## CdCu2O3 (space group Pmmn)
DFT (r2SCAN) results
mean density of states in a window of roughly ±0.4 eV centred on E_F: 0.288 states/eV per atom

## Lu6TaO12 (space group R-3), -1% biaxial strain in the (0001) plane
DFT (r2SCAN) results
mean density of states in a window of roughly ±0.4 eV centred on E_F: 0.453 states/eV per atom
energy relative to the unstrained structure: 3.184 meV per atom
mean in-plane normal stress in the tension-positive convention: -3.580 GPa

## In5C3P (space group P63mc)
DFT-PBEsol results
mean density of states in a window of roughly ±0.4 eV centred on E_F: 0.100 states/eV per atom

## MnCoPd2Fe8 (space group I4mm)
DFT-PBEsol results
mean density of states in a window of roughly ±0.4 eV centred on E_F: 1.012 states/eV per atom
spin polarisation near the Fermi level: -6.16 %
maximum local spin moment: 3.311 μB

## Sc6IrCo5 (space group Cmmm), uniaxial strain ∥ [001]: +1.5%
hybrid DFT (HSE06) results
mean density of states in a window of roughly ±0.4 eV centred on E_F: 0.315 states/eV per atom
spin polarisation near the Fermi level: -3.88 %
maximum local spin moment: 1.367 μB

## Y6AsP4Bi (space group C2/m)
MGGAC results
mean density of states in a window of roughly ±0.4 eV centred on E_F: 0.078 states/eV per atom

## Cu6Hf2TaAs6 (space group P-31m), under biaxial strain of +1.5% in the (11-20) plane
optPBE-vdW results
mean density of states in a window of roughly ±0.4 eV centred on E_F: 0.389 states/eV per atom
energy relative to the unstrained structure: 3.299 meV per atom
mean in-plane normal stress in the tension-positive convention: 2.151 GPa

## Ti3C2Si (space group P63/mmc)
rSCAN results
mean density of states in a window of roughly ±0.4 eV centred on E_F: 0.303 states/eV per atom

## HfTi2PtSe8 (space group P2/m), +2.4% shear strain between [100] and [010]
r²SCAN+rVV10 results
mean density of states in a window of roughly ±0.4 eV centred on E_F: 0.239 states/eV per atom
energy relative to the unstrained structure: 1.758 meV per atom
stress in shear: 1.000 GPa

## Ba2Mg6Si2Ge (space group Amm2)
DFT-PBEsol results
mean density of states in a window of roughly ±0.4 eV centred on E_F: 0.400 states/eV per atom

## LuMn6Se8 (space group Fm-3m), uniaxial strain ∥ [111]: -1%
DFT-PBEsol results
remark: not the ground state
mean density of states in a window of roughly ±0.4 eV centred on E_F: 0.893 states/eV per atom
spin polarisation near the Fermi level: -63.87 %
maximum local spin moment: 3.911 μB
energy relative to the unstrained structure: 0.185 meV per atom
tension-positive uniaxial stress: -0.206 GPa

## Ag8In3Sn (space group R3m)
TASK results
mean density of states in a window of roughly ±0.4 eV centred on E_F: 0.312 states/eV per atom

## HfTi2PdNi3As4 (space group Pm)
MS-B86bl results
mean density of states in a window of roughly ±0.4 eV centred on E_F: 0.376 states/eV per atom

## V2O5 (space group I4/mmm), constrained to the Nb2O5 lattice
DFT (r2SCAN) results
mean density of states in a window of roughly ±0.4 eV centred on E_F: 0.220 states/eV per atom
maximum local spin moment: 0.544 μB

## Pd2Au8InSn (space group P-1), -0.75% biaxial strain in the (001) plane
DFT-PBEsol results
mean density of states in a window of roughly ±0.4 eV centred on E_F: 0.322 states/eV per atom
mean in-plane normal stress in the tension-positive convention: -0.950 GPa

## Zr2TiCo3Cu6 (space group Fmmm)
MS-PBEl results
mean density of states in a window of roughly ±0.4 eV centred on E_F: 0.391 states/eV per atom